DFT results

near-interface Ga vacancy with 3 added H in an amorphous HfO2/amorphous InGa3Zn2O8 stack, 3.0 Å from interface 1 on the amorphous InGa3Zn2O8 side by HSE (remark: one site in one model; the defect moves or rebonds away from this site; includes a wider rearrangement of the stack; not checked against measurements) => energy gained by binding 3 separate interstitial H atoms from 4.9 Å into a-InGa3Zn2O8 (positive if bound), E_F at the top of the a-InGa3Zn2O8 valence band -2.59 eV